Computed values

## RuIrO4 (space group I41md)
DFT-r2SCAN results
pressure dependence ∂νi/∂P of the highest-frequency vibration: 5.3 cm-1/GPa
mode Grüneisen parameter of the highest-frequency phonon: 2.00
lowest mode gamma of vibrations at 50 cm-1 or higher: -2.8
bulk modulus (K): 277 GPa

## Mg₂Rh₅GaB₂ (space group P4/mbm)
DFT-r2SCAN results
pressure dependence ∂νi/∂P of the highest-frequency vibration: 4.1 cm-1/GPa
mode Grüneisen parameter of the highest-frequency phonon: 1.50
lowest mode gamma of vibrations at 50 cm-1 or higher: 1.0
bulk modulus (K): 198 GPa

## tetragonal MnCuAs
DFT-r2SCAN results
pressure dependence ∂νi/∂P of the highest-frequency vibration: 4.0 cm-1/GPa
mode Grüneisen parameter of the highest-frequency phonon: 1.43
lowest mode gamma of vibrations at 50 cm-1 or higher: 1.43
bulk modulus (K): 83 GPa

## La₃CuGeSe₇ (space group P6₃)
r²SCAN+rVV10 results
pressure dependence ∂νi/∂P of the highest-frequency vibration: 3.6 cm-1/GPa
mode Grüneisen parameter of the highest-frequency phonon: 0.69
lowest mode gamma of vibrations at 50 cm-1 or higher: 0.49
bulk modulus (K): 58 GPa